First-principles data

an O vacancy with added N near the interface of SiO2 on Si(001) (model 3), 0.4 Å into the amorphous SiO2 from interface 1; r²SCAN (remark: one site in one model; the defect moves or rebonds away from this site; its rebonding leaves an atom further out short of a bond; the same calculation in HSE06 missed its lab check); transition level above valence band of Si (+1/0): 0.52 eV
O vacancy near the interface of HfO<sub>2</sub>/SiO<sub>2</sub> on the (001) surface of Si, interface 3, second contact of SiO<sub>2</sub> with HfO<sub>2</sub>, 0.1 Å into a-SiO<sub>2</sub>, site coordinated by 3 Hf; TASK (remark: one site in one model; the same calculation in HSE06 missed its lab check); transition level above valence band of Si (+1/0): 0.32 eV